At the TM level, L12 Ni₃Pt (Pm3̄m) shows a N(E) within ~0.2 eV of EF of 1.380 states/eV per atom, a Fermi-surface average of vF of 2.751 10⁵ m/s, a spin polarization near EF of -68.81 % and a largest atomic spin magnetic moment of 0.762 Bohr magnetons.